HfO2(-111) (monoclinic, hydroxylated, 2.3 terminal OH + 2.3 bridging OH + 2.3 H2O per nm²), surface Hf atom (bonded to 6 O, and to O of the adsorbate; 2.0 Å below the adsorbate-free surface's top heavy atom) beside intact adsorbed EtOH, 0.76 nm⁻² coverage by r²SCAN+rVV10 → shortest bond length Hf-O 2.03 Å, longest bond length Hf-O 2.26 Å, bond length Hf-O (to the adsorbate) 2.30 Å